Computed values

[BEEF-vdW] PtSbSe (P3m1), (11-20) surface, 15.5 Å film: density of states within about 0.2 eV of the Fermi level = 0.339 states/eV per atom
[vdW-DF-C09] tetragonal TaTi8 (I4/mmm), (110) surface, thickness t = 6.1 Å: density of states within about 0.2 eV of the Fermi level = 2.018 states/eV per atom
[LDA] rhombohedral AgMg4Pt2 (R-3m), (10-11) surface, thickness t = 11.5 Å (remark: doubtful): density of states within about 0.2 eV of the Fermi level = 0.344 states/eV per atom
[GGA-PBEsol] tetragonal Hf2Ir (I4/mmm): density of states within about 0.2 eV of the Fermi level = 0.641 states/eV per atom, mean Fermi velocity = 4.057 10⁵ m/s
[PBEsol+SOC] NiPd4, (001)-cut slab, around 9 Å thick, {100} surface in the parent cubic setting: density of states within about 0.2 eV of the Fermi level = 1.622 states/eV per atom, largest spin moment on one atom = 0.887 μB, largest orbital moment on one atom, in size = 0.095 μB
[r²SCAN] tetragonal Ni3WZn2 (P4/mmm), (110) surface, thickness t = 11.3 Å: density of states within about 0.2 eV of the Fermi level = 0.557 states/eV per atom
[r2SCAN+SOC] Hf2S (P-3m1): density of states within about 0.2 eV of the Fermi level = 0.256 states/eV per atom, mean Fermi velocity = 4.892 10⁵ m/s
[EV93] rutile iridium(IV) oxide, (101) surface, thickness t = 5.2 Å: density of states within about 0.2 eV of the Fermi level = 0.594 states/eV per atom